DFT results

* CaRuSi2 (space group P4/mmm): HSE06 (remark: without LO-TO splitting) top zone-centre optical mode 407 cm-1
* AgGeP (space group R3m): HSE06 ρ 5.225 g/cm3, average nearest-neighbor distance 2.371 Å, unit-cell parameter a 3.590 Å, length of lattice vector c 18.07 Å, mean distance d$_{avg}$ of the 4 nearest atoms from the Ge site 2.385 Å
* monoclinic In$_{3}$AlPAs$_{3}$ (space group Cm, No. 8): HSE06 volume 26.3 Å3/atom
* stannite copper manganese tin selenide, +2% (001) biaxial strain: N12 computed band gap E$_{g}$ 0.00 eV [expt.: unstrained Cu2MnSnSe4 (kesterite, I-4): band gap = 0.88 eV (direct)]